First-principles data

Within DFT (PBEsol), a neutral Te interstitial in Ag3Te (space group C2/m) (32-atom cell) is found to have a density of states N(E) averaged over approximately EF ± 0.4 eV of 0.279 states/eV per atom.

Within optB88-vdW, Pt_Rh (site 2 of 3) in orthorhombic La2Rh4AgAs3 (space group No. 21) (site fraction 1/12) is found to have a density of states N(E) averaged over approximately EF ± 0.4 eV of 0.591 states/eV per atom.

Within optB88-vdW, Ni substituting for Mn (next to 1 Co, 8 Fe and 5 Mn) in MnFeCoPt (space group P4mm) (16.7% Ni) is found to have a density of states N(E) averaged over approximately EF ± 0.4 eV of 1.269 states/eV per atom, a spin polarization P close to the Fermi level of -8.92 %, a total spin moment per cell of 39.5 Bohr magnetons and a largest single-site spin moment (m_max) of 2.941 Bohr magnetons.

Within vdW-DF-cx, Cd_In in tetragonal ordered In0.25Ga0.75 (space group No. 99) (site fraction 1/8) (remark: doubtful) is found to have a density of states N(E) averaged over approximately EF ± 0.4 eV of 0.381 states/eV per atom.

Within optB86b-vdW, Ga_Zn in cubic TiFe4Zn (space group No. 216) (site fraction 1/4) (remark: doubtful) is found to have a density of states N(E) averaged over approximately EF ± 0.4 eV of 0.809 states/eV per atom, a spin polarization P close to the Fermi level of -5.61 %, a total spin moment per cell of 23.62 Bohr magnetons and a largest single-site spin moment (m_max) of 1.707 Bohr magnetons.

In_Pd (11-fold site) in trigonal palladium silicide (space group No. 157) (site fraction 1/18) was studied in N12-SX, where its density of states N(E) averaged over approximately EF ± 0.4 eV equals 0.148 states/eV per atom.

Within DFT (PBEsol), monoclinic Ga3Al2N2Sb2P (space group No. 8) is found to have a density of states N(E) averaged over approximately EF ± 0.4 eV of 0.200 states/eV per atom and a ΔH_mix relative to Ga3Al2N2P3 (Cm) and Ga3Al2N2Sb3 (Cm) of 31.13 meV/atom.

Within TPSS, Sn_Ge in cubic Pd7Ge (space group No. 225) (site fraction 1/4) is found to have a density of states N(E) averaged over approximately EF ± 0.4 eV of 1.129 states/eV per atom.

Within DFT (PBEsol), neutral Va_Al in tetragonal Y3Cu2Al (space group No. 123) (calculated in a cell of 24 atoms) is found to have a density of states N(E) averaged over approximately EF ± 0.4 eV of 0.823 states/eV per atom.

Within optB88-vdW, neutral Y_Sn in tetragonal La2YSn (space group No. 123) (calculated in a cell of 32 atoms) is found to have a density of states N(E) averaged over approximately EF ± 0.4 eV of 1.193 states/eV per atom.

Ga substituting for V in Mg2VO4 (space group Fd-3m) (1 in 4) was studied in DFT (PBEsol), where its density of states N(E) averaged over approximately EF ± 0.4 eV equals 0.277 states/eV per atom, its spin polarization P close to the Fermi level equals 92.99 %, its total spin moment per cell equals 2 Bohr magnetons and its largest single-site spin moment (m_max) equals 0.625 Bohr magnetons.

W_Ta in orthorhombic TaV2Si6 (space group No. 21) (site fraction 1/4) was studied in DFT (PBEsol), where its density of states N(E) averaged over approximately EF ± 0.4 eV equals 0.414 states/eV per atom.